Crystal & Symmetry & Method & Remark & Mixing enthalpy with respect to P$\bar{6}$2m Ca$_{2}$Ag and P$\bar{6}$2m Y$_{2}$Ag [meV/atom] \\
\hline
orthorhombic intermetallic CaY$_{5}$Ag$_{3}$ & #38 & DFT-r2SCAN & - & 29.57 \\
orthorhombic intermetallic Ca$_{5}$YAg$_{3}$ & #38 & rMS-RPBEl & doubtful: it includes the strain energy of another functional's geometry & 45.38 \\